DFT results

When a Cl atom (bonded to 3 Co of the surface; one of 2 alike) of reacted Si(nPr)Cl3 (split into C3H7ClSi (on Co) and 2 × Cl (on Co)) on Co(0001) (clean surface) (coverage 1.19 per nm²) is calculated with PBEsol ΔSCF on r2SCAN+rVV10 geometries (remark: its lab check passed, but had no case like this; other products may be lower), the binding energy Eb of the chlorine 2p3/2 level with respect to the Fermi energy after calibration to one experimental line is 198.78 eV.
We ran HSE06 ΔSCF on r2SCAN+rVV10 geometries on a Cl atom (bonded to Hf, and to In of the surface) of intact adsorbed HfCl4 on bare amorphous InGaZnO4 (coverage 0.86 per nm²) (remark: its lab check passed, but had no case like this; one small patch, and a learned potential made the glass) and found that its binding energy Eb of the chlorine 2p3/2 level with respect to the vacuum level of the surface without adsorbates (calibrated to one measured line) is 204.90 eV.
When a Cl atom (bonded to Si; Cl-Si 2.08 Å) of intact adsorbed SiH2Cl2 on NH2/H-terminated Si(100)-(2×1) (one of each per dimer, all NH2 on the same side of the dimer row) (coverage 0.85 per nm²) is calculated with r2SCAN ΔSCF on r2SCAN+rVV10 geometries (remark: its lab check passed, but had no case like this; at best metastable, as a reacted form is lower), the binding energy Eb of the chlorine 2p3/2 level with respect to the vacuum level of the surface without adsorbates (calibrated to one measured line) is 203.80 eV.
When a Cl atom (in ClH2OSi; bonded to Si) of the adsorbed product of the step O-SiHCl2* + H2O → O-SiHCl(OH)* + HCl (earlier: SiHCl3 binds at O-H and loses Cl as HCl) on α-cristobalite SiO2(101) surface with 4.9 single silanol groups per nm² (coverage 0.61 per nm²) is calculated with r2SCAN ΔSCF on r2SCAN+rVV10 geometries (remark: its lab check passed, but had no case like this; the product may have lower forms), the binding energy Eb of the chlorine 2p3/2 level with respect to the vacuum level of the surface without adsorbates (calibrated to one measured line) is 205.77 eV.
We ran RPBE ΔSCF on r2SCAN+rVV10 geometries on a Cl atom (bonded to Si) of intact adsorbed SiH3Cl on bare, unpassivated (110) NiAl (coverage 1.08 per nm²) (remark: its lab check passed, but had no case like this; partly dissociated, with a bond stretched by over 18%; at best metastable, as a reacted form is lower) and found that its binding energy Eb of the chlorine 2p3/2 level with respect to the Fermi energy after calibration to one experimental line is 199.04 eV.
When a Cl atom (bonded to Si, and to Hf of the surface) of intact adsorbed SiMe3Cl on hydroxylated monoclinic HfO2(-111), with 2.3 terminal OH and 2.3 bridging OH per nm² (coverage 0.76 per nm²) is calculated with r2SCAN ΔSCF on r2SCAN+rVV10 geometries (remark: its lab check passed, but had no case like this; at best metastable, as a reacted form is lower), the binding energy Eb of the chlorine 2p3/2 level with respect to the vacuum level of the surface without adsorbates (calibrated to one measured line) is 205.27 eV.
When a Cl atom (in BCl2; bonded to B, and to Rh of the surface; one of 2 alike) of reacted BCl3 (split into BCl2 (on Rh) and Cl (on Rh)) on bare Rh(111) (coverage 1.01 per nm²) is calculated with PBEsol ΔSCF on r2SCAN+rVV10 geometries (remark: its lab check passed, but had no case like this; other products may be lower), the binding energy Eb of the chlorine 2p3/2 level with respect to the Fermi energy after calibration to one experimental line is 198.85 eV.
When a Cl atom (bonded to Mo; one of 3 alike) of intact adsorbed MoOCl4 on hydroxylated α-Al2O3(0001) surface with 15.3 bridging OH groups per nm² (coverage 0.73 per nm²) is calculated with HSE06 ΔSCF on r2SCAN+rVV10 geometries (remark: its lab check passed, but had no case like this; a bond of the surface opens; less sure, as electrons probably drifted into a level that the hole pulls down; a charge-transfer final state, so the main line may lie higher), the binding energy Eb of the chlorine 2p3/2 level with respect to the vacuum level of the surface without adsorbates (calibrated to one measured line) is 202.92 eV.
When a Cl atom (in Cl3Hf; bonded to Hf) of the adsorbed product of the step HfCl4 → HfCl3* + Cl* on Ru(0001)-(2×2) with 0.25 ML of O in hcp sites (coverage 0.99 per nm²) is calculated with RPBE ΔSCF on r2SCAN+rVV10 geometries (remark: its lab check passed, but had no case like this; the product may have lower forms), the binding energy Eb of the chlorine 2p3/2 level with respect to the Fermi energy after calibration to one experimental line is 198.18 eV.
When a Cl atom (bonded to Zr; one of 4 alike) of intact adsorbed ZrCl4 on Si0.5Ge0.5(100)-(2×1) with the dangling bond of every dimer atom saturated by one H (coverage 0.82 per nm²) is calculated with r2SCAN ΔSCF on r2SCAN+rVV10 geometries (remark: its lab check passed, but had no case like this; one random arrangement of the alloy), the binding energy Eb of the chlorine 2p3/2 level with respect to the vacuum level of the surface without adsorbates (calibrated to one measured line) is 204.20 eV.
We ran RPBE ΔSCF on r2SCAN+rVV10 geometries on a Cl atom (bonded to Si and Co of the surface; one of 2 alike) of reacted SiCl4 (split into Cl2Si (on Co) and 2 × Cl (on Co and Si)) on clean Si-Co-Si trilayer-terminated CoSi2(111) (coverage 0.91 per nm²) (remark: its lab check passed, but had no case like this; other products may be lower) and found that its binding energy Eb of the chlorine 2p3/2 level with respect to the Fermi energy after calibration to one experimental line is 198.77 eV.
We ran r2SCAN ΔSCF on r2SCAN+rVV10 geometries on a Cl atom (bonded to Si, and to Ni of the surface) of intact adsorbed SiMe3Cl on bare NiSi(010), in the setting Pnma, whose b is the shortest axis (coverage 0.89 per nm²) (remark: its lab check passed, but had no case like this; the thin slab distorts; the surface is metastable, as it has a lower form; at best metastable, as a reacted form is lower) and found that its binding energy Eb of the chlorine 2p3/2 level with respect to the Fermi energy after calibration to one experimental line is 199.94 eV.